DFT results

At the LDA level, Al1 B5 N6 (Cm) (remark: doubtful) shows a reciprocal of the direction-averaged inverse hole effective mass of 1.103 mₑ.
At the mBJ level, Cd2 Mg1 Se3 (P21) (+1% [010] uniaxial strain) shows a reciprocal of the direction-averaged inverse hole effective mass of 0.596 mₑ.
According to SCAN, Ag1 Cr1 S1 Se1 (R3m) has a reciprocal of the direction-averaged inverse hole effective mass of 0.530 mₑ and a maximum local spin moment of 3.030 Bohr magnetons.
At the r²SCAN level, Al2 In1 N5 Sc2 (I4/mmm) (+2% [001] uniaxial strain) (remark: doubtful) shows a reciprocal of the direction-averaged inverse hole effective mass of 0.456 mₑ.
At the PBE level, Mg4 S1 Se2 Te1 (P3m1) shows a reciprocal of the direction-averaged inverse hole effective mass of 0.504 mₑ.
At the LDA level, Mg1 O6 Sn5 (P4mm) (biaxial ε_∥ = -0.8%, (001) plane) (remark: doubtful: the gap is so narrow that the bands may be inverted) shows a reciprocal of the direction-averaged inverse hole effective mass of 1.439 mₑ.
According to LDA, AlBN2 (R3m) (+1% uniaxial strain along [0001]) (remark: doubtful) has a reciprocal of the direction-averaged inverse hole effective mass of 0.722 mₑ.
According to LDA, ordered WS0.25Se1.75 (P3m1) (-2% [11-20] uniaxial strain) has a reciprocal of the direction-averaged inverse hole effective mass of 0.986 mₑ.
According to r²SCAN, paraelectric SBT (I4/mmm) (4 GPa) has a reciprocal of the direction-averaged inverse hole effective mass of 1.536 mₑ.
According to LDA, Au2 Se4 Sr1 (I41/a) has a reciprocal of the direction-averaged inverse hole effective mass of 1.082 mₑ.
At the r²SCAN level, Al2 Ga1 In1 O6 (R3) (remark: doubtful) shows a reciprocal of the direction-averaged inverse hole effective mass of 1.984 mₑ.
At the PBEsol+D3 level, C7 Si6 Sn1 (R3m) (-2.25% axial strain along [0001] at fixed cross-section) shows a reciprocal of the direction-averaged inverse hole effective mass of 0.615 mₑ.
According to PBEsol, 19H-SiC (P3m1) (+2.25% biaxial strain in the (11-20) plane) has a reciprocal of the direction-averaged inverse hole effective mass of 0.688 mₑ, an elastic strain energy of 17.31 meV/atom and a mean in-plane stress σ_∥ (positive = tensile) of 11.61 GPa. When unstrained SiC (4H, P63mc) is measured, the hole mass is 1 m_e (density-of-states).
According to PBE, InAl3O6 (R3) has a reciprocal of the direction-averaged inverse hole effective mass of 2.241 mₑ.
At the PBE level, O6 Pb1 Sn1 Ti2 (R-3) shows a reciprocal of the direction-averaged inverse hole effective mass of 2.053 mₑ, a modulus of rigidity (Hill average) of 34.28 GPa, a modulus of elasticity (Hill average) of 91.22 GPa, a C11 of 188.1 GPa and a C12 of 85.73 GPa.
According to LDA, γ-germanium(IV) nitride (-1% [110] uniaxial strain) (remark: doubtful) has a reciprocal of the direction-averaged inverse hole effective mass of 0.890 mₑ.